Computed values

monoclinic HfO2 (P21/c), Cu_i–In_Hf, +1 charge state, S = 1/2, symmetry close to C1
functional: DD-PBE0 on HSE06 geometries
net spin on all the Cu atoms: 0.64 electrons
net spin on all the Hf atoms: 0.00 electrons
net spin on all the In atoms: 0.00 electrons
net spin on all the O atoms: 0.37 electrons

wurtzite ZnO, Si_Zn–Cu_Zn, +2 charge state, S = 1/2, symmetry close to C1
functional: DD-PBE0 on HSE06 geometries
net spin on all the Cu atoms: 0.75 electrons
net spin on all the O atoms: 0.23 electrons
net spin on all the Si atoms: 0.00 electrons
net spin on all the Zn atoms: 0.01 electrons